First-principles data

## gaseous ScCp2(SiH3)⁻, doublet, anion of: bis(cyclopentadienyl)(silyl)scandium
ωB97X-D3(BJ) results
integrated Hirshfeld spin density on the silyl group: 0.02